Q: What does r2SCAN+D4 give for a neutral La-on-Sb antisite defect (LaSb) in monoclinic La4GaSb [C2/c] (24 atoms per supercell, pure elements as reference)?
A: The formation energy is 3.52 eV.

Task: estimate the HSE result for cubic RuPtZnAl(110) [F-43m] (17.0 Å thick film).
Answer: work function 4.82 eV

Q: What does HSE give for neutral H in an interstitial position (H_i) in hexagonal HfNi6Si4 [P-6m2] (33 atoms per supercell, pure elements as reference) (remark: doubtful: it includes the strain energy of another functional's geometry)?
A: The formation energy is 0.61 eV.

Task: estimate the PET-OMat-S (machine-learned potential) result for a neutral Rh-site vacancy (VRh) in cubic RuRh3 [Pm-3m] (Rh-rich limit, 32-atom supercell).
Answer: formation energy 2.27 eV

Q: What does PET-OMat-S (machine-learned potential) give for tetragonal Hf2Zr7TiZn10 [I4mm]?
A: The transverse speed of sound in a polycrystal is 2.266 km/s and the elastic Debye temperature is 287.8 K.

Q: What does AM05 give for tetragonal RhPd5(101) [P4/mmm] (10.6 Å thick film) (remark: doubtful: it includes the strain energy of another functional's geometry)?
A: The surface energy is 2.10 J/m2.

Task: estimate the r²SCAN result for a neutral Mo-site vacancy (VMo) in tetragonal Ti2MoAl5 [P4/mmm] (32-atom supercell).
Answer: mean outward shift of the defect site's first shell of neighbours -0.011 Å and largest shift of a host atom 0.058 Å

Task: estimate the r²SCAN result for monoclinic Y3ScGeBiTe2 [Pm].
Answer: density of states within about 0.4 eV of the Fermi level 0.317 states/eV per atom, shear modulus (Hill average) 39.69 GPa, Young's modulus (Hill average) 98.36 GPa, energy of mixing from Sc4GeBiTe2 and Y4GeBiTe2 in the P2/m structure 16.30 meV/atom, Poisson's ratio (Hill average) 0.239 and longitudinal speed of sound in a polycrystal 4.305 km/s

Task: estimate the HSE12s result for the (010) surface of Rb2PdO2 [Immm] (9.2 Å film).
Answer: ionization energy 3.94 eV

Task: estimate the vdW-DF-cx result for MoSi2-type Au2Al(100) (11.7 Å thick film).
Answer: density of states within about 0.2 eV of the Fermi level 0.268 states/eV per atom

Task: estimate the r²SCAN result for trigonal CsCaSbCl6(11-20) [P312] (10.5 Å thick film).
Answer: computed smallest direct gap 3.515 eV

Task: estimate the r2SCAN+rVV10 result for cubic BaBi3 [Pm-3m].
Answer: density of states within about 0.2 eV of the Fermi level 0.598 states/eV per atom